compound, theory, volume change on adding the dopant [Å³], energy change remaining after removal of the dopant [eV], magnitude of the residual volume change after removing the dopant [Å³]
"B for Si in plane 1 (site 1, with 2 Ge and 2 Si as neighbours) at a contact of amorphous Ti0.33(Si,Ge)0.67 on Si0.5Ge0.5, sample 2", DFT-r2SCAN, -10.1, -0.00087, 0.12
"Se substituting for Si in plane 1 (site 3, 2 Ti, 2 Ge and 1 Si neighbors) of the amorphous Ti0.50(Si,Ge)0.50/Si0.5Ge0.5 interface (wide sample 3)", DFT-r2SCAN, 7.66, -4e-05, 0.076
sample 6 of the Si/amorphous Ti0.50Si0.50 junction with Si replaced by Ga at site 5 of the film (neighbour shell of 6 Ti and 2 Si), DFT-r2SCAN, 0.879, 0.00053, 0.14